1. yttrium interstitial in hydrogenated silicon nitride glass (SiN:H), 20 at.% hydrogen, q = +1, ensemble mean over amorphous models, lowest-energy site in each: DFT (r2SCAN) (remark: the glass is a bond-switching model) QTAIM charge of Y 2.18 e, M_tot 0 Bohr magnetons
2. gas-phase reaction (ZnBr2)2 → 2 ZnBr2: B2GP-PLYP-D3(BJ)//ωB97X-D3(BJ) (remark: not checked against measurements) energy required to break the bond at T = 0 K 0.94 eV
3. HfF4(100), reaction Hf* + 4 F* + C2H6(g) → Hf vacancy + HfF3(C2H5)(g) + HF(g) at a top Hf atom (originally bonded to 6 F), 1.52 nm^2 surface supercell: HSE06-D3(BJ)//r2SCAN+rVV10 (remark: r2SCAN+rVV10 missed its lab check on which materials etch) total reaction energy per atom removed 5.46 eV
4. ditantalum nitride (P-31m), interstitial Ni: DFT (r2SCAN) (remark: not checked against measurements) heat of solution of Ni from bulk nickel 3.27 eV
5. TiHBr3 on Al-terminated γ-TiAl(110): RPBE//rev-vdW-DF2 (remark: the same calculation in rev-vdW-DF2 missed its lab check) E_form (ref. Ti(s), HBr(g), H2(g)) -5.05 eV
6. near-interface regular oxygen atom, a-HfO2 on a-In2O3, 6.5 Å into the amorphous In2O3 from interface 1, total charge +1, reaction: O-H → H on another O, sought towards the channel's middle: HISS (remark: one path at one site in one model; the reactants have a lower arrangement; not checked against measurements) barrier for the forward reaction 0.60 eV
7. zinc-blende gallium(III) arsenide, Y–vacancy pair moving on the Ga sublattice, path: the lowest for long-range travel, charge -3: hybrid DFT (HSE06) (remark: the same calculation in r2SCAN missed its lab check) lowest principal value of the elastic dipole difference, saddle point minus orientation-averaged ground state (positive = expansive) -5.8 eV, intermediate principal value of the saddle-point elastic dipole tensor relative to the orientation-averaged ground state (positive = expansive) 3.2 eV, maximum eigenvalue of the elastic dipole difference P_saddle − ⟨Pgs⟩, with ⟨ ⟩ the average over orientations (positive = expansive) 4.8 eV
8. a shorted capacitor of wurtzite Al0.67Sc0.33N (0001) between Al(111) electrodes, 8 cation planes thick, ordered alloy with zigzag chains of the rarer cation, fcc Al strained to fit the film, abrupt single-domain model: RPBE on r2SCAN+rVV10 geometries (remark: the same calculation in HSE06 missed its lab check; an electrode reconstructed) φBn at the interface where P points from the electrode into the film 0.85 eV, Φn (P pointing toward the interface) 0.99 eV, depth of the valence-band maximum below the electrode Fermi level (P away from the interface) 2.16 eV, hole Schottky barrier height with polarization pointing toward the interface 2.02 eV
9. NH3 + Cl → NH2 + HCl reaction with all species adsorbed on Mo(321): RPBE//rev-vdW-DF2 (remark: the barrier may be too low, as DFT didn't follow the whole path) activation energy Ea (reference: reactants adsorbed separately) 2.36 eV
10. gas-phase dissociative electron attachment e⁻ + MnCpF → MnCp + F⁻: B2GP-PLYP-D3(BJ)//ωB97X-D3(BJ) (remark: not checked against measurements) 0 K thermochemical threshold energy 2.09 eV
11. Ti-doped polar orthorhombic HfO2 (Pca2₁) with Ti on 9.38% of cation sites, zero pressure, single Hf29Ti3O64 SQS realization, uniform (no nucleation or domain walls) switching through the tetragonal phase: DFT (r2SCAN) (remark: the same calculation in r2SCAN+rVV10 missed its lab check; the tetragonal structure is distorted; real films switch at far lower fields) Ec (intrinsic, max. path slope, forward) 9.9 MV/cm, theoretical intrinsic coercivity from the steepest slope of the polarization-reversal path, backward 17.1 MV/cm
12. ruthenium aluminide (Pm-3m), Ga_Al at the unstable stacking fault (USF) of the [001](110) slip system: DFT (r2SCAN) (remark: this method probably overstates the magnetism) local magnetic moment on Ga in the site adjacent to the fault plane 0.00 Bohr magnetons, m_Ga away from the fault (bulk-like site) 0.00 Bohr magnetons
13. bare Cu(111), tetrakis(dimethylamido)hafnium adsorbed on a full inhibitor layer of methanesulfonic acid (bound by MeSO3H → CH3SO3* + ½ H2; 5.4 per nm²), 1.48 nm² cell, gas at 10 Pa: transition-state theory on rev-vdW-DF2//r2SCAN+rVV10 (remark: not checked against measurements; the reference layer relaxed to a lower form; with estimated vibrations) base-10 logarithm of the equilibrium fractional coverage of the intact adsorbate at 250 °C, without reactions -10.9
14. InGaZnO4 (amorphous), Zn atom (bonded to 5 O; to 6 O without the defect; 2.90 Å from the defect) at interstitial H (charge -1; as H on metal; nearest metals Zn at 1.7 Å, In at 2.1 Å, Zn at 2.9 Å, Ga at 3.0 Å and In at 3.2 Å): DFT (r2SCAN) (remark: such values missed their lab check; a learned potential made the glass; usually not the lowest form at this charge; includes a lasting rearrangement of the glass) ⁶⁷Zn quadrupole coupling constant (C_Q) 19.0 MHz, asymmetry ηQ of the quadrupole coupling tensor 0.58
15. the second intermediate in the aqueous cleavage of the Si-O bond of Si(NHSiH3)(OSiH3)(OH)-OSiH3 (a cluster model of silicon oxynitride) by water, 3 further explicit waters, in pure water, associative path; at this point: adduct: ωB97M-V/SMD//B3LYP-D4 Si–O(leaving group) Wiberg bond index 0.51, central Si atomic charge (IAO) 1.81 e, IAO atomic charge on the departing O atom -1.01 e
16. Te(SH)⁺ + H dissociation pathway of isolated TeH(SH)⁺: ωB97M-V//ωB97X-D3(BJ) (remark: not checked against measurements; a ground state's spin is unsure) D(0 K) 2.67 eV
17. amorphous 5:1:6 indium-gallium-zinc oxide, O atom (neighbours Zn at 1.97 Å (which has 4 O), Zn at 1.97 Å (4 O), In at 2.08 Å (5 O), Zn at 2.19 Å (5 O)), defect-free, melt-quenched sample 2, broadened by 1 eV, energy scale aligned to the experimental peak of ZnO: r2SCAN with a full core hole (remark: not checked against measurements; a learned potential made the glass) O K-edge σ_abs at peak 1 of 4 0.83 Mb, O K-edge XAS intensity at the top of peak 2 of 4 (as a cross section) 0.87 Mb, oxygen K-edge X-ray absorption cross section at peak 3 of 4 0.52 Mb, O K-edge XAS intensity at the top of peak 4 of 4 (as a cross section) 0.36 Mb
18. reactant complex of the gas-phase protolysis MoO2Cl2 + HN(CH3)2 → MoO2(N(CH3)2)Cl + HCl, spin singlet: PW6B95-D3(BJ)//ωB97X-D3(BJ) (remark: not checked against measurements) ΔH_298 with respect to the isolated reactants -87.4 kJ/mol
19. aluminum nitride (P6_3mc), (0001) I1 intrinsic stacking fault, at an electron carrier density ne of 10×10^20 cm^-3: PBEsol on r2SCAN geometries (remark: not checked against measurements) planar fault energy -12.2 mJ/m²
20. amorphous 2:1:2 indium-gallium-zinc oxide, O atom (neighbours Zn at 1.93 Å (which has 4 O), In at 2.07 Å (4 O), Zn at 2.14 Å (5 O), In at 2.55 Å (5 O)), defect-free, quenched sample 1, rearranged to a lower-energy structure, broadened by 1 eV, energy axis aligned to the experimental ZnO peak: r2SCAN with a full core hole (remark: not checked against measurements; a learned potential made the glass) O K-edge σ_abs at peak 1 of 3 0.99 Mb, O K-edge XAS intensity at the top of peak 2 of 3 (as a cross section) 0.84 Mb, oxygen K-edge X-ray absorption cross section at peak 3 of 3 0.35 Mb
21. gaseous TiI3: PBE0-D3(BJ) permanent dipole moment 0.01 D, E_HOMO -7.61 eV, calculated E_gap (HOMO-LUMO) 4.33 eV, zero point energy 5.9 kJ/mol, S°(298 K) 382 J/(mol K), harmonic frequency of the strongest IR band 340 cm⁻¹
22. monoclinic ZrO2 (P21/c), Cl on O's site next to N on O's site, in its lowest form at each charge: hybrid DFT (HSE06) (remark: its two charges lie on unlike sites or axes; not checked against measurements) (-/0) CTL above the VBM 4.98 eV, pressure coefficient of the (0/-1) transition level relative to the valence band maximum 5 meV/GPa, d(EC − ET)/dp, 0/-1 level -8 meV/GPa
23. ZnF + H → Zn + HF (all species adsorbed on Ir(111)): RPBE//rev-vdW-DF2 (remark: this method puts whole depositions too far uphill) reaction energy for separately adsorbed reactants and products 0.84 eV
24. zinc-blende indium(III) phosphide (F-43m), substitutional Ru on the In site, in the q = +1 charge state: r2SCAN + T-matrix (remark: not checked against measurements; the defect's scattering is probably a little low; a weak resonance can come from the cell's size) frequency of resonant phonon scattering 2.9 THz